DFT results

crystal  symmetry  case  theory  remark  lowest stable net charge [e]
cubic BAs  F-43m  Er on B's site  DD-RSH-CAM  -  0.00
ferroelectric lithium niobate  -  vanadium at the Nb position  HSE06  a charge may not be stable; a further charge may be stable; this method missed its lab check  -3
MgZnO2  Pmc21, no. 26  Mn at the Mg position, ordered alloy  r²SCAN with HSE06 band edges  this method missed its lab check  0.00
GaAl3P4  P-43m, no. 215  N in an interstitial position, ordered alloy  DD-RSH-CAM  a lower state may be missing; this method missed its lab check  -1
3R-molybdenum disulphide  -  Li at the Mo position  DD-RSH-CAM  a charge may not be stable  -3
InAl3As4  P-43m, no. 215  O in an interstitial position, ordered alloy  DD-RSH-CAM  a lower state may be missing; a further charge may be stable; this method missed its lab check  -2
MgZnSe2  P-4m2, no. 115  Rh at the Zn position, ordered alloy  r²SCAN+rVV10 with HSE06 band edges  -  -1
ScAl7N8  Cm, no. 8  W in an interstitial position, ordered alloy  DD-RSH-CAM  a lower state may be missing; a charge may not be stable; a further charge may be stable; this method missed its lab check  -3
Zn4SeS3  P-43m  N on S's site, an ordered alloy  HSE06  not checked against measurements  -1
zinc-blende GaAs  F-43m  F on As's site  DD-RSH-CAM  a charge may not be stable  -1
arsenic selenide (As2Se3)  C2/m, no. 12  Au at the As position, Wyckoff position 4i, 3-fold coordinated by Se, average bond length 2.47 Å  r²SCAN+rVV10 with HSE06 band edges  a lower state may be missing; this method missed its lab check  -2
luzonite-type Ga3AlAs4  -  Ag in an interstitial position, ordered alloy  DD-RSH-CAM  a lower state may be missing; the guest may have taken a host atom's site; this method missed its lab check  -1
α-gallium(III) oxide  R-3c, no. 167  Pd in an interstitial position  DD-RSH-CAM  a further charge may be stable; a lower state may be missing; this method missed its lab check  0.00
YAl3N4  Cm, no. 8  Re at the Al position, ordered-alloy cell, site 2a, N coordination number 4, mean interatomic distance to these N atoms 1.96 Å  DD-RSH-CAM  a charge may not be stable; a further charge may be stable  -2
orthorhombic antimony triselenide  Pnma, no. 62  Mg in an interstitial position  DD-RSH-CAM  a further charge may be stable; a lower state may be missing; the guest may have taken a host atom's site; this method missed its lab check  0.00
β-yttrium fluoride  -  H at the F position, Wyckoff site 8d, coordinated by 3 Y and 8 F at an average distance of 2.55 Å  HSE06  a charge may not be stable; a further charge may be stable; the carriers may be the host's own  -4